Calculated properties

crystal & symmetry & functional & result \\
\hline
Y4HfZrN6 & C2/m & HSEsol+SOC & computed energy band gap 0.00 eV \\
tetragonal Ba$_3$STe$_2$ & No. 139 & DFT-LDA & directionally averaged hole effective mass (harmonic mean) 0.336 m₀ \\